Simulation summary

Cs4IrRhBr10 [I4/mmm] by r²SCAN -> electronic density of states near the Fermi level (within about 0.4 eV) 0.610 states/eV per atom, spin polarization P close to the Fermi level -15.94 %, highest spin moment of any atom 0.271 Bohr magnetons
YIrBi [P-62m], (10-10) surface, 19.7 Å film by MS0 -> E_vac − E_F 3.27 eV
Sc6Te3SeS2 [C2/m] by r²SCAN -> V/N 21.8 Å³ per atom
VTaNbC3 [I4mm] by r²SCAN -> unit-cell parameter a 3.102 Å, cell length c 13.22 Å, density 9.424 g/cm³, average nearest-neighbor distance 2.142 Å, closest atom–atom distance 2.116 Å
Ba4PI5 [C2/m], (0 1 0)-oriented surface, film 9.7 angstroms in thickness by GGA-PBEsol -> ionization energy 3.94 eV
Ba5NbN4F2 [Amm2], P substituting for N (4-fold site), on 1 of 16 sublattice sites by GGA-PBEsol -> electronic density of states near the Fermi level (within about 0.4 eV) 0.280 states/eV per atom
VTi3C3N [R3m], O substituting for N, on 1 of 4 sublattice sites by HSE -> substitution energy -1.58 eV
CeRuSn [C2/m], (001) surface, 9.6 Å film by r²SCAN -> average nearest-neighbor distance 2.372 Å, separation of the film's two opposite outermost atomic planes 7.871 Å, closest atom–atom distance 2.145 Å
Hf3Zr2C2N3 [I4mm] by GGA-PBEsol -> bulk modulus K 265 GPa
CaAl2O4 [P21/m], (010) surface, 3.8 Å film by DFT-LDA -> conduction band minimum below the vacuum level 1.68 eV
InGa3P3Sb [P3m1], (11-20)-oriented surface, film 6.0 angstroms in thickness by mBEEF (remark: doubtful: it includes the strain energy of another functional's geometry) -> E_surf 0.56 J/m2
Co4Pt [I4/m], (1 1 0)-oriented surface, film 8.0 angstroms in thickness by GGA-PBEsol -> E_surf 2.92 J/m2
Mg3BN3 [P4/mmm], P substituting for B, 1 in 8 by HISS (remark: doubtful) -> total spin moment m_s of the cell 2 Bohr magnetons
CdMn2Br6 [C2/m] by r²SCAN+rVV10 -> total magnetic moment per atom 1.11 μB per atom
InSe3 [P1], 2D form, 1L by HSE06+BSE -> binding energy of the lowest Q = 0 exciton 0.777 eV, E_X (lowest bright state) 1.173 eV
EuBi2O4Cl [P4/mmm], neutral missing Eu atom, 32-site supercell by HSE (remark: doubtful: the run may have ended in a false, metastable or unconverged electronic or spin state) -> electronic density of states near the Fermi level (within about 0.4 eV) 0.210 states/eV per atom, spin polarization P close to the Fermi level 70.19 %
HfSeTe [P3m1], As substituting for Se (site 1 of 4), on 1 of 16 sublattice sites by PET-OMAD-S (machine-learned potential) (remark: doubtful: it includes the strain energy of another functional's geometry) -> substitution energy 1.79 eV
SrCd2 [Imma] by SOGGA -> heat of formation -0.31 eV per atom
ZrMn6AlSn5 [P-6m2], In substituting for Sn (site 3 of 4), on 1 of 15 sublattice sites by r²SCAN -> electronic density of states near the Fermi level (within about 0.4 eV) 0.521 states/eV per atom, spin polarization P close to the Fermi level -21.60 %, highest spin moment of any atom 2.674 Bohr magnetons
V4AlC2P [P-6m2], N substituting for C, on 1 of 8 sublattice sites by r²SCAN -> unit-cell parameter a 2.970 Å, cell length c 11.97 Å, mean dopant-site bond length (CN = 6) 2.028 Å, relative variation of the volume per atom -0.202 %
Rb2CdF2Cl2, (100) slab, roughly 9 angstroms thick, using the ordered phase's crystallographic axes, outermost cadmium atoms replaced by copper by r²SCAN -> computed energy band gap 0.69 eV
Cu3Ge [Pm-3m], (311) surface, 6.6 Å film by GAM -> E_vac − E_F 4.29 eV; vs observed: Cu3Ge (ε1 (orthorhombic), Pmmn): work function 4.47 eV (film, epitaxial on c-plane sapphire, twinned, average over surface, KPFM)
Zn2Mo3O8 [P63mc] by GGA-PBEsol (remark: doubtful: this method may have relaxed the cell to another structure than the given one) -> electronic density of states near the Fermi level (within about 0.4 eV) 0.104 states/eV per atom
Cs3LaI6 [P42/m], Se substituting for I (5-fold site), on 1 of 24 sublattice sites by DFT-LDA (remark: doubtful: it includes the strain energy of another functional's geometry) -> substitution energy 2.61 eV
MnBi2Se4 [I41/amd], neutral interstitial H atom, 28 atoms per supercell, pure elements as reference by HSE (remark: doubtful: it includes the strain energy of another functional's geometry) -> formation energy 1.35 eV
CsReF6 [R-3], (11-20)-oriented surface, film 4.0 angstroms in thickness by GGA-PBEsol -> ionization energy 5.30 eV
Pd6Cu2Ge [C2/m], (0 0 1)-oriented surface, film 15.4 angstroms in thickness by r²SCAN+SOC -> E_surf 1.85 J/m2
Cd3SnS4 [P4/mmm], P substituting for S (next to 5 Cd and 1 Sn), on 1 of 16 sublattice sites by r²SCAN (remark: doubtful) -> electronic density of states near the Fermi level (within about 0.4 eV) 0.137 states/eV per atom
BaNi4O8 [R-3m], W substituting for Ni (site 1 of 2), 6.25% W-doped by r²SCAN (remark: doubtful: the average over energy may be far from the value at the Fermi level itself, and can even change the other way) -> electronic density of states near the Fermi level (within about 0.4 eV) 0.240 states/eV per atom, spin polarization P close to the Fermi level 73.81 %
WMoS3Se, neutral S-on-W antisite in a sheet, 36-atom cell by r²SCAN+SOC (remark: doubtful) -> ionization energy 5.58 eV
RbTlS5 [Cm], neutral missing S atom (site 1 of 3), 28 atoms per supercell, pure elements as reference by MACE-MPA-0 (machine-learned potential) -> formation energy 0.24 eV
Zn4SnPbGe2As8 [C2] by PBEsol+D3 -> formation energy referenced to the I-4 phases of Zn2SnGeAs4 and Zn2PbGeAs4 0.703 meV atom⁻¹